Simulation summary

Crystal, Symmetry, Case, Method, Remark, Result, lab value
InGaZnO4 (11-20) surface, R3m, t_film = 6.6 Å, DFT-LDA, -, surface energy 1.29 J/m2, -
Sn3GeSi2N8, Pm, "neutral Sn on the Si site (Sn(Si)) (site 2 of 2), 28-atom supercell, elemental reference states", LAK, doubtful: it includes the strain energy of another functional's geometry, formation energy 3.53 eV, -
NaLiS2, P3m1, -, DFT (PBE), -, formation energy -0.86 eV/atom, -
MgAlSi4, P2/m, -, PET-OMat-S (machine-learned potential), -, volume 18.6 Å³/atom, -
Zr3Al, Pm-3m, "(111) surface, 10.0 Å film", DFT (PBEsol), -, mean distance to the nearest neighbour 2.974 Å; distance between the film's outermost nuclei 7.494 Å; shortest distance between two atoms 2.939 Å, -
Ir2PtNiSi4, Pm, -, DFT (PBEsol), doubtful: it includes the strain energy of another functional's geometry, formation energy -0.70 eV/atom, -
HfSn3S2Se6, P3m1, "Se-site As (As(Se)) (site 3 of 6), substituted fraction x = 1/18", PBE+D3(BJ), -, substitution energy 2.12 eV, -
ZrN, P63/mmc, "N-site C (C(N)), 25% C doping", r2SCAN meta-GGA, -, lattice constant a 3.211 Å; lattice constant c 5.523 Å; mean distance from the doped site to its 6 nearest neighbours 2.298 Å; change in volume per atom 2.179 %, -
rock salt BaSe, Fm-3m, -, HSE06+D3(BJ), -, computed smallest direct gap 2.973 eV, "smallest direct gap 3.66 eV (NaCl type, single crystal, 2 K, direct gap at X point)"
PtGe2 (010) surface, Pnnm, t_film = 9.3 Å, DFT (PBEsol), -, density of states within about 0.2 eV of the Fermi level 0.591 states/eV per atom, -
CoNiCuSn, P21/m, -, MACE-MPA-0 (machine-learned potential), -, shear modulus (Hill average) 49.82 GPa; Young's modulus (Hill average) 134.2 GPa; Poisson's ratio (Hill average) 0.346; longitudinal speed of sound in a polycrystal 4.764 km/s; transverse speed of sound in a polycrystal 2.309 km/s; elastic Debye temperature 325.9 K, -
HfTiO4 (010) surface, P21212, t_film = 7.6 Å, DFT (PBEsol), -, mean distance to the nearest neighbour 1.907 Å; distance between the film's outermost nuclei 6.651 Å; shortest distance between two atoms 1.802 Å, -